First-principles data

Q: What does HSE06 hybrid DFT give for a neutral N interstitial defect in MnRhAsO [No. 129] (relative to the pure elements, supercell of 32 atoms) (remark: doubtful: it includes the strain energy of another functional's geometry)?
A: The formation energy is 3.88 eV.